DFT results

r²SCAN+rVV10 predicts that Ba2InTe5Ti (Cmc21, No. 36) has a modulus of the Ti atomic spin moment with SO coupling of 0.96 μ_B.